{"compound": "ordered HgSe₀.₂₅S₀.₇₅", "space_group": "No. 6", "method": "HSE06", "theoretical band-gap energy [eV]": 2.07}
{"compound": "cesium titanium sulfide (Cs₂TiS₃)", "space_group": "No. 63", "method": "HSE06", "theoretical band-gap energy [eV]": 2.27}
{"compound": "NaIO3", "space_group": "R3m", "method": "HSE06", "theoretical band-gap energy [eV]": 3.17}
{"compound": "ISbV₂", "space_group": "No. 187", "method": "r²SCAN", "theoretical band-gap energy [eV]": 1.12}